DFT results

We ran CCSD(T)//ωB97X-D3(BJ) on the gas-phase dissociation MoO2MeCl → MoO2Me + Cl (remark: not checked against measurements; some of this molecule's thresholds have a large triples correction) and found that its bond strength (BDE, 0 K) is 4.55 eV. We ran B2GP-PLYP-D3(BJ)//ωB97X-D3(BJ) on AlCl(NCO) → Al(NCO) + Cl (gas phase) (remark: not checked against measurements) and found that its bond strength (BDE, 0 K) is 3.06 eV.